## low-density amorphous InGaZnO4 (5.53 g/cm³), Zn atom (bonded to 4 O; 3.42 Å from the defect) at an O vacancy holding one H (charge -1; as H on metal; the missing O was bonded to 1 In and 2 Ga; nearest metals Ga at 1.6 Å, In at 2.1 Å, Ga at 2.5 Å, Zn at 3.4 Å and In at 3.5 Å)
LAK on r2SCAN geometries results
remark: such values missed their lab check; a learned potential made the glass; metals trap two of the electrons, and in HSE06 such forms are almost never as stable as charge +1; includes a lasting rearrangement of the glass
zinc-67 quadrupolar coupling C_Q: 14.7 MHz